Computed values

Q: What does DFT-r2SCAN give for Ni at the Σ11(113)[1-10] STGB in bcc Mo (solute in place of Mo, solute density per area 3.04 nm⁻²)?
A: The nearest-neighbor Ni-Mo distance (shortest) is 2.39 Å, the Bader-analysis charge state of the nickel solute (negative = electrons gained) is -0.74 e and the segregation-induced normal expansion of the grain boundary, relative to the undecorated boundary is -0.22 Å.